DFT results

CoRhTa$_4$ (space group P4/mcc) by GGA-PBEsol -> lowest optical phonon at the zone centre (negative if imaginary) 83.12 cm⁻¹
Ag2SnS2Te (space group Cmc21) by SevenNet-0 (machine-learned potential) -> lowest optical phonon at the zone centre (negative if imaginary) 29.93 cm⁻¹
CsScGeBr6 (space group P312) by GGA-PBEsol -> lowest optical phonon at the zone centre (negative if imaginary) 20.92 cm⁻¹, mean electronic relative permittivity 3.682, long-wavelength refractive index (mean over directions) 1.919
Ac$_2$S$_2$Te (space group P$\bar{3}$m1) by GGA-PBEsol -> lowest optical phonon at the zone centre (negative if imaginary) 61.47 cm⁻¹